Calculated properties

| crystal | space group | theory | energy of mixing from Sc2O3 and Ga2O3 in the R-3c structure [meV/atom] |
|---|---|---|---|
| rhombohedral ScGa3O6 | R3 | DFT (PBE) | 21.80 |
| rhombohedral Sc3GaO6 | R3 | DFT (PBE) | 22.36 |
| rhombohedral ScGaO3 | R3c | MACE-MPA-0 (machine-learned potential) | 24.39 |